Computed values

formula & space group & theory & result \\
\hline
La$_{2}$CoAuC & No. 123 & r2SCAN & Re(ε) at 633 nm -3.1; imaginary part of the dielectric function at 633 nm 17 \\
Sr4Cu3Au & Pmm2 & r2SCAN & elastic stiffness constant C$_{44}$ 21.7 GPa; elastic stiffness constant C$_{55}$ 21.0 GPa; elastic stiffness constant C$_{66}$ 17.5 GPa \\